First-principles data

crystal  symmetry  case  method  remark  result  lab value
Sc₂Sn₂Te₅  P3̄m1  -  rVV10  -  elastic constant C33 50.94 GPa; elastic constant C44 15.52 GPa; Poisson's ratio (Hill average) 0.281  -
TlCdPCl6  P312  -  r2SCAN  -  mean electron effective mass 1.60 electron masses  -
Hf₂ZrS₂Se₄  C2/m  -  rVV10  -  lowest optical phonon at the zone centre (negative if imaginary) 52.78 cm⁻¹  -
BiSBr  P2₁/m  biaxial ε∥ = -0.8%, (100) plane  GW (G0W0 from PBE)  -  calculated band gap 2.23 eV  unstrained BiSBr (Pnma): optical gap = 1.96 eV (optical absorption)
GaMnV  I4mm  -  r2SCAN  without LO-TO splitting  highest zone-center phonon frequency 359 cm⁻¹  -
ordered Al₁.₅Ga₀.₅NAs  Amm2  -  r2SCAN  -  lattice constant a 3.581 Å; lattice constant b 7.065 Å; lattice constant c 10.01 Å; density 4.309 g/cm³; mean distance to the nearest neighbour 2.086 Å; mean distance from N to its 4 nearest neighbours 2.016 Å  -
KBa2BiO  P4/mmm  -  r2SCAN  -  volume 31.5 Å³ per atom  -
Al₂In₂N₃P  Pmm2  -  HSE06  -  calculated smallest direct gap 0.848 eV  -